Simulation summary

When a neutral Y vacancy in Y3NiIn3Si2 (space group P31m) (27-atom cell, from the pure elements) is calculated with r²SCAN+SOC (remark: doubtful: it includes the strain energy of another functional's geometry), the E_f is 2.77 eV.
We ran r²SCAN+rVV10 on the neutral hydrogen interstitial in rhombohedral MoMg3O6 (space group R-3) (40-atom cell, from the pure elements) (remark: doubtful: it includes the strain energy of another functional's geometry) and found that its E_f is 0.29 eV.
When a neutral O interstitial in RaHfS3 (space group Amm2) (30-atom cell, from the pure elements) is calculated with HSE06 hybrid DFT (remark: doubtful: it includes the strain energy of another functional's geometry), the E_f is -0.90 eV.
We ran r²SCAN+SOC on a neutral Pt-on-Pd antisite in CaPt3PdB (space group P6/mmm) (36-atom cell, from the pure elements) and found that its E_f is 0.01 eV.
We ran DFT (PBEsol) on a neutral O interstitial in Sr4TaTi3O12 (space group Im-3m) (40-atom cell, from the pure elements) and found that its E_f is -0.18 eV.
We ran DFT (PBEsol) on a neutral O interstitial in Cd6ZnTe7 (space group R3m) (42-atom cell, from the pure elements) and found that its E_f is -0.75 eV.
When a neutral missing oxygen atom in cubic Al2Ti6O (space group Fm-3m) (36-atom cell, from the pure elements) is calculated with r2SCAN meta-GGA, the E_f is 6.13 eV.
When the neutral oxygen self-interstitial in tetragonal PbC4O4 (space group I41/amd) (36-atom cell, from the pure elements) is calculated with rev-vdW-DF2 (remark: doubtful: it includes the strain energy of another functional's geometry), the E_f is 2.50 eV.
We ran HSE06 hybrid DFT on the neutral arsenic self-interstitial in monoclinic Ga5InP5As (space group Cm) (36-atom cell, from the pure elements) (remark: doubtful: it includes the strain energy of another functional's geometry) and found that its E_f is 3.50 eV.
We ran PET-OMat-S (machine-learned potential) on a neutral missing gallium atom in tetragonal GaMnV (space group I4mm) (27-atom cell, from the pure elements) and found that its E_f is 2.20 eV.
When neutral antisite silver on the gallium sublattice in orthorhombic GaCu2AgS4 (space group Pmn21) (32-atom cell, from the pure elements) is calculated with BEEF-vdW (remark: doubtful: it includes the strain energy of another functional's geometry), the E_f is 2.69 eV.
When a neutral Ga vacancy (site 4 of 4) in Ga2AlP3 (space group Pm) (24-atom cell, from the pure elements) is calculated with PET-OMat-S (machine-learned potential), the E_f is 4.30 eV.